DFT results

HSE06+D3 gives a sheet of BiSbTe3 in Pmn21 (1 layer) an E_vac − E_CBM of 4.04 eV.
GGA-PBEsol gives Cu2HfS2Se(001) surface in C2/m (slab thickness = 13.3 Å) an E_vac − E_CBM of 4.02 eV.
GAM predicts that Ga5PAs3Sb(11-20) surface in R3m (slab thickness = 8.1 Å) has an E_vac − E_CBM of 3.72 eV.
LDA gives a nanosheet of RuSe2 in C2/m (3 layers thick) an E_vac − E_CBM of 4.56 eV.
LDA gives a nanosheet of WMoSe2Te2 in Cm (3 layers thick) (remark: doubtful) an E_vac − E_CBM of 4.10 eV.
HSE gives the (110) surface of RbAlO2 in I-42d (11.9 Å film) an E_vac − E_CBM of 1.21 eV.
LDA predicts that SrGaAlSe4(100) surface in P4/nbm (slab thickness = 3.8 Å) has an E_vac − E_CBM of 3.67 eV.
LDA gives a nanosheet of CdSn2S3 in Imm2 (1L) an E_vac − E_CBM of 3.75 eV.
HSE gives Sr2CoWO6(100) surface in I4/m (slab thickness = 8.3 Å) (remark: not the ground state; doubtful: this k-mesh is coarse for a metal) an E_vac − E_CBM of 3.59 eV.
r2SCAN-L gives MgAl2GeN4(100) surface in I-42m (slab thickness = 11.3 Å) an E_vac − E_CBM of 5.80 eV.
HSE06+D3(BJ) predicts that a nanosheet of AgPbI3 in Cmc21 (1L) has an E_vac − E_CBM of 3.58 eV.
HSE gives Li3NbO4(100) surface in I4/mmm (slab thickness = 6.1 Å) an E_vac − E_CBM of 3.81 eV.